First-principles data

compound  space group  system  theory  result
WNi3(021) surface  Pmmn  treated as non-magnetic  r²SCAN+rVV10  WF 5.1 eV
Zr15NbO32  I222  -  DFT (r2SCAN)  calculated density 6.06 g/cm³; energy above the lowest-energy combination of other phases 36 meV per atom; cohesive energy 7.45 eV per atom